DFT results

Q: What does r²SCAN ΔSCF on r²SCAN+rVV10 geometries give for a surface Ru atom (bonded to 9 Ru, and to C of the adsorbate; level with the adsorbate-free surface's top heavy atom; one of 2 alike) beside reacted W(CO)6 (split into C5O5W (on Ru) and CO (on Ru)) on bare (0001)-oriented ruthenium surface (adsorbed at an areal density of 0.99/nm²) (remark: its lab check passed, but had no case like this; other products may be lower)?
A: The Ru 3d5/2 XPS peak position on a Fermi-referenced binding-energy scale calibrated with one measured line is 279.59 eV, the ΔBE(Ru 3d5/2) vs. the substrate peak is -0.41 eV, the initial-state contribution to the Ru 3d5/2 core-level shift relative to the substrate peak is -0.35 eV and the final-state (screening) contribution to the Ru 3d5/2 binding energy shift from the substrate line is -0.06 eV.